DFT results

Within r2SCAN+rVV10, orthorhombic YAlSe3 in Ama2 is found to have an Al–Se nearest-neighbor distance of 2.34 angstrom and an Y–Se nearest-neighbor distance of 2.78 angstrom.
Within DFT-r2SCAN, hexagonal LaPt3In3 in P63/m is found to have a Pt–In nearest-neighbor distance of 2.68 angstrom and a La–Pt nearest-neighbor distance of 3.13 angstrom.
Within DFT-r2SCAN, Pb2CdUO8 in Cmmm is found to have a U–O nearest-neighbor distance of 2.03 angstrom, a Pb–O nearest-neighbor distance of 2.14 angstrom and a Cd–O nearest-neighbor distance of 2.23 angstrom.
Within DFT-r2SCAN, VFe14Ge in Cmmm is found to have a dNN(Fe–Fe) of 2.45 angstrom, a Fe–Ge nearest-neighbor distance of 2.49 angstrom and a V–Fe nearest-neighbor distance of 2.49 angstrom.
Within DFT-r2SCAN, B1 VC is found to have a V–C nearest-neighbor distance of 2.07 angstrom.
cubic FeSeS in P213 was studied in DFT-r2SCAN, where its Fe–S nearest-neighbor distance equals 2.29 angstrom and its Se–S nearest-neighbor distance equals 2.31 angstrom.
orthorhombic Hf4PtN2 in Cmcm was studied in DFT-r2SCAN, where its Hf–N nearest-neighbor distance equals 2.24 angstrom and its Hf–Pt nearest-neighbor distance equals 2.67 angstrom.
Within r2SCAN+U, hexagonal Bi2Cr3O8 in P63mc is found to have a Cr–O nearest-neighbor distance of 1.94 angstrom and a Bi–O nearest-neighbor distance of 2.09 angstrom.
Sr3PdAl3Si2 in P-62m was studied in DFT-r2SCAN, where its Al–Si nearest-neighbor distance equals 2.82 angstrom, its Pd–Al nearest-neighbor distance equals 2.83 angstrom and its Sr–Pd nearest-neighbor distance equals 3.03 angstrom.
MgCu2-type SrAl2 in Fd-3m was studied in DFT-r2SCAN, where its dNN(Al–Al) equals 2.92 angstrom and its Sr–Al nearest-neighbor distance equals 3.43 angstrom.
Ba3La7Cr7Ti3O30 in P1 was studied in r2SCAN+U, where its Ti–O nearest-neighbor distance equals 1.91 angstrom, its Cr–O nearest-neighbor distance equals 1.96 angstrom, its La–O nearest-neighbor distance equals 2.43 angstrom and its Ba–O nearest-neighbor distance equals 2.66 angstrom.
monoclinic TiNb2Te2Se4 in Cm was studied in r2SCAN+rVV10, where its Nb–Se nearest-neighbor distance equals 2.62 angstrom and its Ti–Te nearest-neighbor distance equals 2.72 angstrom.
Within DFT-r2SCAN, tetragonal Y5IrAu4 in P4/mmm is found to have an Y–Ir nearest-neighbor distance of 2.99 angstrom and an Y–Au nearest-neighbor distance of 3.08 angstrom.
Within r2SCAN+U+rVV10, monoclinic MgFe2I8 in C2/m is found to have a Fe–I nearest-neighbor distance of 2.50 angstrom and a Mg–I nearest-neighbor distance of 2.91 angstrom.
orthorhombic CsTlAg2Cl4 in I222 was studied in r2SCAN+rVV10, where its Ag–Cl nearest-neighbor distance equals 2.39 angstrom, its Tl–Cl nearest-neighbor distance equals 3.18 angstrom and its Cs–Cl nearest-neighbor distance equals 3.36 angstrom.
Within DFT-r2SCAN, BiAuO2 in C2/m is found to have an Au–O nearest-neighbor distance of 2.00 angstrom and a Bi–O nearest-neighbor distance of 2.17 angstrom.
Within DFT-r2SCAN, cubic TiNiZnIn in F-43m is found to have a Ni–In nearest-neighbor distance of 2.69 angstrom, a Ti–Ni nearest-neighbor distance of 2.69 angstrom and a Ti–Zn nearest-neighbor distance of 2.69 angstrom.
TlCeMgBr6 in P-31c was studied in r2SCAN+U, where its Mg–Br nearest-neighbor distance equals 2.70 angstrom, its Ce–Br nearest-neighbor distance equals 2.93 angstrom and its Tl–Br nearest-neighbor distance equals 3.33 angstrom.
Within r2SCAN+rVV10, rhombohedral Tl3BiSe4 in R-3m is found to have a Tl–Se nearest-neighbor distance of 2.89 angstrom and a Bi–Se nearest-neighbor distance of 2.95 angstrom.
orthorhombic Ba2InSnS5 in Cmc21 was studied in r2SCAN+rVV10, where its Sn–S nearest-neighbor distance equals 2.42 angstrom, its In–S nearest-neighbor distance equals 2.48 angstrom and its Ba–S nearest-neighbor distance equals 3.15 angstrom.
LaPd3Rh4O12 in Im-3 was studied in DFT-r2SCAN, where its Pd–O nearest-neighbor distance equals 2.00 angstrom, its Rh–O nearest-neighbor distance equals 2.02 angstrom and its La–O nearest-neighbor distance equals 2.63 angstrom.
orthorhombic NiSeCl in Pmmn was studied in r2SCAN+rVV10, where its Ni–Cl nearest-neighbor distance equals 2.26 angstrom and its Ni–Se nearest-neighbor distance equals 2.33 angstrom.
Within r2SCAN+rVV10, tetragonal Tl3BiCl6 in P42/m is found to have a Bi–Cl nearest-neighbor distance of 2.70 angstrom and a Tl–Cl nearest-neighbor distance of 3.10 angstrom.
Within DFT-r2SCAN, orthorhombic HfZr2NiAu2Al3 in Amm2 is found to have a Ni–Al nearest-neighbor distance of 2.56 angstrom, an Au–Al nearest-neighbor distance of 2.62 angstrom, a Hf–Ni nearest-neighbor distance of 2.66 angstrom and a Zr–Ni nearest-neighbor distance of 2.70 angstrom.
tetragonal Ba5InI4 in I4/m was studied in r2SCAN+rVV10, where its Ba–In nearest-neighbor distance equals 3.38 angstrom and its Ba–I nearest-neighbor distance equals 3.52 angstrom.
Within DFT-r2SCAN, orthorhombic WNi2Si3 in Pmc21 is found to have a Ni–Si nearest-neighbor distance of 2.24 angstrom and a W–Si nearest-neighbor distance of 2.50 angstrom.
Within DFT-r2SCAN, BaNi6As2 in P4/mmm is found to have a Ni–As nearest-neighbor distance of 2.32 angstrom, a dNN(Ni–Ni) of 2.42 angstrom and a Ba–As nearest-neighbor distance of 3.41 angstrom.
Within DFT-r2SCAN, tetragonal Ni2FeGe in P4/mmm is found to have a Fe–Ge nearest-neighbor distance of 2.53 angstrom and a dNN(Ni–Ni) of 2.53 angstrom.
hexagonal PdCu6Ga in P-6m2 was studied in DFT-r2SCAN, where its dNN(Cu–Cu) equals 2.53 angstrom, its Cu–Ga nearest-neighbor distance equals 2.59 angstrom and its Pd–Cu nearest-neighbor distance equals 2.59 angstrom.
rhombohedral Li2PtI6 in R-3 was studied in r2SCAN+rVV10, where its Pt–I nearest-neighbor distance equals 2.70 angstrom and its Li–I nearest-neighbor distance equals 2.91 angstrom.
Within DFT-r2SCAN, monoclinic Lu2WO6 in C2/c is found to have a W–O nearest-neighbor distance of 1.80 angstrom and a Lu–O nearest-neighbor distance of 2.13 angstrom.
Within r2SCAN+rVV10, monoclinic TlTaPS5 in C2/m is found to have a P–S nearest-neighbor distance of 1.98 angstrom, a Ta–S nearest-neighbor distance of 2.35 angstrom and a Tl–S nearest-neighbor distance of 3.18 angstrom.